According to DFT-r2SCAN, Cu5Al9TiS20 (C2/m) has a resistivity × mean free path (ρλ) of 30.5 10⁻¹⁶ Ω m², a product of bulk resistivity and mean free path along the most favourable axis of 24.6 10⁻¹⁶ Ω m², a ρ × λ (worst-case axis) of 51.1 10⁻¹⁶ Ω m² and a current spin polarisation (positive for majority spin) of 0.00 %.